* Ag2Cd (Immm), (001) facet, 13.5 Å thick: DFT-PBE E_vac − EF 4.12 eV